Simulation summary

1. reactant complex of the gas-phase protolysis Pt(acac)2 + HCl → Pt(acac)Cl + Hacac, singlet; Hacac: acetylacetone (enol), acac: acetylacetonate: ωB97X-D3(BJ) entropy relative to the separated reactants at 298 K and 1 bar -103.2 J/(mol K), total Hirshfeld charge of the reactant 1 fragment 0.07 e